| Compound | Space group | Case | Theory | Remark | Result |
|---|---|---|---|---|---|
| CaIrO3-type NaNiF3 | - | - | PBEsol+DMFT | not the ground state | maximum PM-phase persistent d-shell moment 1.931 Bohr magnetons; maximum equal-time d-shell moment 1.948 Bohr magnetons |
| V3Co7 | C2/m | (100) surface, 6.2 Å film | PBEsol+DMFT | - | maximum PM-phase persistent d-shell moment 0.622 Bohr magnetons; maximum equal-time d-shell moment 2.031 Bohr magnetons; m*/m_band 1.934 |
| Sc4Pd3Zn | P4/mmm, #123 | - | PBEsol+DMFT | - | maximum PM-phase persistent d-shell moment 0.015 Bohr magnetons; maximum equal-time d-shell moment 0.739 Bohr magnetons |
| SrCrF6 | R-3m, #166 | - | PBEsol+DMFT | - | maximum PM-phase persistent d-shell moment 1.963 Bohr magnetons; maximum equal-time d-shell moment 2.205 Bohr magnetons |
| Cu2Sb-type MnAlGe | P4/nmm, #129 | Hg_Al defect, 1 in 8 | PBEsol+DMFT | - | maximum PM-phase persistent d-shell moment 2.330 Bohr magnetons; maximum equal-time d-shell moment 2.820 Bohr magnetons |
| NiCuSn2 | P-3m1, #164 | Al_Sn defect, 1 in 18 | PBEsol+DMFT | - | maximum PM-phase persistent d-shell moment 0.036 Bohr magnetons; maximum equal-time d-shell moment 0.947 Bohr magnetons |
| YRuPbSi | P21/m, #11 | - | PBEsol+DMFT | - | maximum PM-phase persistent d-shell moment 0.040 Bohr magnetons; maximum equal-time d-shell moment 1.439 Bohr magnetons; m*/m_band 1.049 |
| NbAu4 | I4/m | - | PBEsol+DMFT | - | maximum PM-phase persistent d-shell moment 0.471 Bohr magnetons; maximum equal-time d-shell moment 1.845 Bohr magnetons; m*/m_band 1.250 |
| FeCoPdNi | P4mm, #99 | - | PBEsol+DMFT | - | maximum PM-phase persistent d-shell moment 2.562 Bohr magnetons; maximum equal-time d-shell moment 2.798 Bohr magnetons |
| C15 TaV2 | Fd-3m | Mg substituting for Ta, 1 in 8 | PBEsol+DMFT | - | maximum PM-phase persistent d-shell moment 0.259 Bohr magnetons; maximum equal-time d-shell moment 1.901 Bohr magnetons |
| 2H-MoSe2 | P63/mmc, #194 | Pd_Mo defect, 1 in 8 | PBEsol+DMFT | - | maximum PM-phase persistent d-shell moment 0.232 Bohr magnetons; maximum equal-time d-shell moment 1.784 Bohr magnetons |
| WMo2VS8 | P3m1 | neutral S vacancy (site 6 of 8), 36-atom cell | PBEsol+DMFT | - | maximum PM-phase persistent d-shell moment 0.528 Bohr magnetons; maximum equal-time d-shell moment 1.827 Bohr magnetons |
| MgNi4As2 | P42/mnm, #136 | (001) face, 5.5 Å film | PBEsol+DMFT | - | maximum PM-phase persistent d-shell moment 0.136 Bohr magnetons; maximum equal-time d-shell moment 0.995 Bohr magnetons; m*/m_band 1.539 |
| V2Ru4GaSi | P42/mmc, #131 | - | PBEsol+DMFT | - | maximum PM-phase persistent d-shell moment 0.317 Bohr magnetons; maximum equal-time d-shell moment 1.806 Bohr magnetons; m*/m_band 1.300 |
| LuFe2 | P63/mmc, #194 | - | PBEsol+DMFT | - | maximum PM-phase persistent d-shell moment 0.994 Bohr magnetons; maximum equal-time d-shell moment 2.029 Bohr magnetons |
| Ba2CaRuO6 | I4/m, #87 | S_O defect (site 1 of 2), 8.33% S | PBEsol+DMFT | not the ground state | maximum PM-phase persistent d-shell moment 1.942 Bohr magnetons; maximum equal-time d-shell moment 2.373 Bohr magnetons |
| BaMnFeAs2 | I-4m2, #119 | - | PBEsol+DMFT | - | maximum PM-phase persistent d-shell moment 3.438 Bohr magnetons; maximum equal-time d-shell moment 3.624 Bohr magnetons |
| Cr3Mn3Te8 | R-3m | S substituting for Te (next to 3 Cr and 1 Mn), 1 in 16 | PBEsol+DMFT | - | maximum PM-phase persistent d-shell moment 4.284 Bohr magnetons; maximum equal-time d-shell moment 4.342 Bohr magnetons |
| TaMnCo2 | Fm-3m, #225 | - | PBEsol+DMFT | - | maximum PM-phase persistent d-shell moment 3.533 Bohr magnetons; maximum equal-time d-shell moment 3.696 Bohr magnetons |
| Co5Cu2 | Immm, #71 | (100) face, 3.7 Å film | PBEsol+DMFT | - | maximum PM-phase persistent d-shell moment 1.587 Bohr magnetons; maximum equal-time d-shell moment 1.851 Bohr magnetons; m*/m_band 4.898 |
| Hf2CrN3 | P-3m1, #164 | Co_Cr defect, 1 in 8 | PBEsol+DMFT | - | maximum PM-phase persistent d-shell moment 2.335 Bohr magnetons; maximum equal-time d-shell moment 2.684 Bohr magnetons |
| CrAl3 | - | film, in (0001) orientation,, about 9 Å thick, with In for the outermost Al | PBEsol+DMFT | - | maximum PM-phase persistent d-shell moment 2.939 Bohr magnetons; maximum equal-time d-shell moment 3.324 Bohr magnetons |
| L12 PtNi3 | - | Bi_Pt defect, 1 in 8 | PBEsol+DMFT | - | maximum PM-phase persistent d-shell moment 0.310 Bohr magnetons; maximum equal-time d-shell moment 1.052 Bohr magnetons |
| RuCoNi2Al4 | P4/mmm, #123 | - | PBEsol+DMFT | - | maximum PM-phase persistent d-shell moment 0.353 Bohr magnetons; maximum equal-time d-shell moment 1.351 Bohr magnetons |
| FeB | Cmcm, #63 | Co_Fe defect, 1 in 12 | PBEsol+DMFT | - | maximum PM-phase persistent d-shell moment 1.126 Bohr magnetons; maximum equal-time d-shell moment 1.960 Bohr magnetons |
| MnSnIn4S8 | R3m, #160 | neutral Sn_S defect (next to 3 In and 1 Sn), 28-atom cell | PBEsol+DMFT | not the ground state | maximum PM-phase persistent d-shell moment 4.184 Bohr magnetons; maximum equal-time d-shell moment 4.260 Bohr magnetons |
| Sc6MnAs2 | P-62m, #189 | (10-10) face, 6.2 Å film | PBEsol+DMFT | - | maximum PM-phase persistent d-shell moment 0.346 Bohr magnetons; maximum equal-time d-shell moment 2.114 Bohr magnetons; m*/m_band 1.056 |
| Fe2PdNi | I4/mmm, #139 | (100) face, 5.4 Å film | PBEsol+DMFT | - | maximum PM-phase persistent d-shell moment 2.809 Bohr magnetons; maximum equal-time d-shell moment 2.929 Bohr magnetons |
| FeSO4 | Pmn21, #31 | (100) face, 11.9 Å film | PBEsol+DMFT | not the ground state | maximum PM-phase persistent d-shell moment 3.886 Bohr magnetons; maximum equal-time d-shell moment 3.901 Bohr magnetons |
| MnPt4PdAs | P4/mmm, #123 | Re_Mn defect, 1 in 4 | PBEsol+DMFT | - | maximum PM-phase persistent d-shell moment 4.170 Bohr magnetons; maximum equal-time d-shell moment 4.241 Bohr magnetons |
| MgNiP2O7 | C2 | - | PBEsol+DMFT | - | maximum PM-phase persistent d-shell moment 1.897 Bohr magnetons; maximum equal-time d-shell moment 1.924 Bohr magnetons |
| NbW3S6Se2 | P-6m2, #187 | neutral V_Se defect, 36-atom cell | PBEsol+DMFT | - | maximum PM-phase persistent d-shell moment 0.213 Bohr magnetons; maximum equal-time d-shell moment 1.717 Bohr magnetons |